Within ωB97M-V//r²SCAN+rVV10, the reaction O-H* + Ti(OiPr)4 → O-Ti(OiPr)3* + iPrOH (first ligand exchange) on hydroxylated α-Al2O3(0001), with 15.3 bridging OH per nm² (1.37 nm² cell) (remark: not checked against measurements) is found to have an adsorption energy prior to reaction, negative for binding of -1.74 eV, a ΔE_rxn from the separated reactants to the separated products of -0.94 eV, a reaction energy at the most stable site found, from separated reactants to separated products of -1.32 eV, a reaction energy from separated reactants to adsorbed products, before desorption of -1.86 eV and an energy required to desorb the gaseous product of 0.92 eV.

Within LAK on r²SCAN geometries, an O atom (neighbours Zn at 1.90 Å (which has 3 O), Zn at 2.01 Å (4 O), Zn at 2.05 Å (4 O), In at 2.26 Å (5 O); 2.4 Å from the defect) at an O vacancy (charge +1; the missing O was bonded to 1 In, 1 Ga and 2 Zn; nearest metals Zn at 1.8 Å, Zn at 2.1 Å, In at 2.1 Å, Ga at 2.4 Å and Zn at 3.5 Å) in amorphous 1:1:2 indium-gallium-zinc oxide (remark: a learned potential made the glass; it may ionize in a larger cell; this form is never the stable one in HSE06) is found to have an atomic s spin population ρ_s in the PAW sphere of 0.008 electrons and an α minus β p-electron population in the atom's PAW sphere of 0.072 electrons.